Simulation summary

Task: estimate the DFT (r2SCAN) result for Si: the Si(001) surface with 2 Br and 2 Si added, structure df5ebd.
Answer: E − E_initial -0.22 eV

Q: What does an optimally tuned hybrid (PBE-based, with a spin-orbit correction) give for S4 Sn3 Sr1 (Cm, no. 8)?
A: The offset of the lowest direct gap above the band gap, calculated with the optimally tuned hybrid is 0.04 eV.

Task: estimate the VASP (PBEsol with hybrid band edges) result for Sr-doped Cu2O (10^15 cm⁻³) grown at 690 °C with an anion share of 0.8.
Answer: compensating charge density (log10 of the value in cm⁻³) 18.48

Task: estimate the DD-RSH-CAM, with the vacuum from r2SCAN+rVV10 result for the (100) surface of Cu2Al2SeS3 (Pm) (against: water).
Answer: DD-RSH-CAM ionization potential 5.87 eV and E_vac − E_CBM (DD-RSH-CAM) 2.93 eV

Task: estimate the DFT (r2SCAN) result for As2 Y1 Zn1 (P4/nmm, no. 129).
Answer: mean atomic volume 20.1 Å^3/atom

Experimentally, RbOH (P21/m) has a density of 3.2 g/cm³ (298 K).
Task: estimate the DFT (r2SCAN) result for RbOH (Pnma).
Answer: theoretical density 3.38 g/cc and signed distance to the hull of all other phases (positive above) 16 meV per atom

Q: What does vdW-DF3-opt2 give for thorium nitride fluoride (R-3m, no. 166)?
A: The mean atomic volume is 15.6 Å^3/atom.

Q: What does PBEsol interface lineup with HSE06 bulk band edges including spin-orbit coupling give for Y3Si5 on silicon with a substrate doping of 3 × 10²⁰ cm⁻³?
A: The electron barrier height is 0.364 eV.

Task: estimate the DD-r2SCANH with spin-orbit coupling result for F4 Ga1 Tl1 (Cmcm, no. 63).
Answer: computed band gap 6.64 eV

Task: estimate the VASP (RPBE) result for the (0001) surface of osmium strained by −2% and held at 230 °C under a pressure of 10000 Pa (remark: counted from water less hydrogen).
Answer: energy of O(ads) 0.17 eV

Task: estimate the r2SCAN+rVV10 result for lithium hexafluorostannate (P-31m, no. 162).
Answer: theoretical density 4.36 g/cc, signed distance to the hull of all other phases (positive above) -82 meV per atom and E_coh 4.37 eV per atom

Q: What does DFT (r2SCAN) give for La4 P9 Rh8 (Cmcm, no. 63)?
A: The computed band gap is 0.00 eV.